Within r²SCAN, a neutral Al-on-Ga antisite (AlGa) (site 2 of 3) in monoclinic ordered Ga0.75Al0.25P0.5As0.5 (Pm) (32-atom host supercell) is found to have an average nearest-neighbor outward relaxation at the defect site of 0.000 Å and a greatest distance moved by any host atom of 0.004 Å. Within r²SCAN, a neutral Ir vacancy (site 1 of 2) in MgIr3 (I4/mmm) (32-atom cell) is found to have an average nearest-neighbor outward relaxation at the defect site of -0.008 Å and a greatest distance moved by any host atom of 0.209 Å. Within r²SCAN, a neutral In-on-Sc antisite (InSc) (site 1 of 3) in monoclinic InSc2N3 (P2/m) (24-atom host supercell) is found to have an average nearest-neighbor outward relaxation at the defect site of 0.040 Å and a greatest distance moved by any host atom of 0.060 Å. A neutral Zn vacancy (VZn) in rhombohedral ZnPt2IrSc4 (R-3m) (32-atom host supercell) was studied in r²SCAN, where its average nearest-neighbor outward relaxation at the defect site equals -0.025 Å and its greatest distance moved by any host atom equals 0.071 Å. A neutral Sr vacancy (VSr) in tetragonal Rh4SrSi3 (P4/mmm) (32-atom host supercell) was studied in r²SCAN, where its average nearest-neighbor outward relaxation at the defect site equals -0.017 Å and its greatest distance moved by any host atom equals 0.050 Å. A neutral Ta-on-Al antisite (TaAl) in orthorhombic AlIr2Ta2Sb (Fdd2) (24-atom host supercell) was studied in r²SCAN, where its average nearest-neighbor outward relaxation at the defect site equals 0.002 Å and its greatest distance moved by any host atom equals 0.047 Å. A neutral Pt vacancy (VPt) (site 4 of 5) in tetragonal Sn3Pt12Ti (P4/mmm) (32-atom host supercell) was studied in r²SCAN, where its average nearest-neighbor outward relaxation at the defect site equals -0.044 Å and its greatest distance moved by any host atom equals 0.147 Å. Within r²SCAN, a neutral Sb vacancy (8-fold site) in Zr3Pt4Sb4 (I-42m) (33-atom cell) is found to have an average nearest-neighbor outward relaxation at the defect site of 0.006 Å and a greatest distance moved by any host atom of 0.065 Å. Within r²SCAN, a neutral Co vacancy (VCo) (site 1 of 4) in orthorhombic Co4Ir2TaTi (Pmm2) (32-atom host supercell) is found to have an average nearest-neighbor outward relaxation at the defect site of -0.007 Å and a greatest distance moved by any host atom of 0.088 Å. A neutral Ge vacancy in Ca2Zn2SiGe (P-6m2) (24-atom cell) was studied in r²SCAN, where its average nearest-neighbor outward relaxation at the defect site equals -0.064 Å and its greatest distance moved by any host atom equals 0.064 Å. A neutral K vacancy in KNaS (P4/nmm) (24-atom cell) was studied in r²SCAN, where its average nearest-neighbor outward relaxation at the defect site equals -0.002 Å and its greatest distance moved by any host atom equals 0.152 Å. Within r²SCAN, a neutral Li vacancy (Vac_Li) in tetragonal VLi2F6 (P42/mnm) (36-atom host supercell) is found to have an average nearest-neighbor outward relaxation at the defect site of 0.087 Å and a greatest distance moved by any host atom of 0.160 Å. A neutral O vacancy in LaZrNO2 (Pnma) (40-atom cell) was studied in HSE, where its average nearest-neighbor outward relaxation at the defect site equals 0.033 Å and its greatest distance moved by any host atom equals 0.107 Å. A neutral Se vacancy (VSe) (site 3 of 3) in trigonal ordered ZnS0.25Se0.75 (P3m1) (32-atom host supercell) was studied in HSE, where its average nearest-neighbor outward relaxation at the defect site equals -0.160 Å and its greatest distance moved by any host atom equals 0.773 Å. Within r²SCAN, a neutral Y vacancy (VY) (site 2 of 2) in rhombohedral HfY2MgO6 (R3) (40-atom host supercell) is found to have an average nearest-neighbor outward relaxation at the defect site of 0.261 Å and a greatest distance moved by any host atom of 0.283 Å. Within r²SCAN, a neutral Al vacancy (VAl) (site 3 of 3) in tetragonal Al8CoLa2 (P4/mmm) (33-atom host supercell) is found to have an average nearest-neighbor outward relaxation at the defect site of -0.309 Å and a greatest distance moved by any host atom of 1.238 Å.